Simulation summary

RuNb7 (space group Im-3m) (uniaxial strain ε = +3% along [001]) was studied in PBEsol, where its density of states within about 0.2 eV of the Fermi energy equals 1.021 states/eV per atom, its ΔE vs. the undeformed cell equals 10.24 meV/atom and its uniaxial stress σ (positive in tension) equals 6.493 GPa.
Ag2Cu7 (space group P-31m) (on the lattice of Ni2Cu7) was studied in BLYP, where its density of states within about 0.2 eV of the Fermi energy equals 0.248 states/eV per atom.
Within r2SCAN, TiPrGe (space group P4/nmm) (remark: doubtful) is found to have a density of states within about 0.2 eV of the Fermi energy of 1.164 states/eV per atom and a spin polarization near the Fermi level of 24.83 %.
AgPt2La2 (space group Cmmm) was studied in PBEsol, where its density of states within about 0.2 eV of the Fermi energy equals 0.660 states/eV per atom.
NiB4 (space group R-3m) ((0001) in-plane biaxial strain of -0.8%) was studied in HSE06, where its density of states within about 0.2 eV of the Fermi energy equals 0.098 states/eV per atom, its ΔE vs. the undeformed cell equals 1.282 meV/atom and its mean in-plane stress (negative in compression) equals -3.439 GPa.
In3PtNi (space group P2/m) (at the lattice parameters of PtAuIn3) was studied in PBEsol, where its density of states within about 0.2 eV of the Fermi energy equals 0.358 states/eV per atom.
Within HSE06, Al3Cu2 (space group P-3m1) (uniaxial strain ε = +1.6% along [1-100]) is found to have a density of states within about 0.2 eV of the Fermi energy of 0.190 states/eV per atom.
Ni5Lu (space group P6/mmm) (uniaxial strain ε = +3% along [0001]) was studied in r2SCAN, where its density of states within about 0.2 eV of the Fermi energy equals 0.751 states/eV per atom, its spin polarization near the Fermi level equals -53.87 % and its max. atomic spin moment m_s equals 0.474 μ_B.